Calculated properties

Q: What does r2SCAN on r2SCAN+rVV10 geometries give for a surface Ru atom (bonded to 9 Ru, and to N of the adsorbate; 0.1 Å above the adsorbate-free surface's top heavy atom; one of 3 alike) beside the adsorbed product of the step Ti(NMe2)3* → Ti(NMe2)2* + NMe2* (earlier: Ti(NMe2)4 dissociates at its bond to NMe2) on bare Ru(0001) (coverage 0.99 per nm²) (remark: the product may have lower forms)?
A: The Bader charge of Ru (ground state) is 0.12 e and the Bader charge of Ru (with the core hole, counting its charge) is -0.17 e.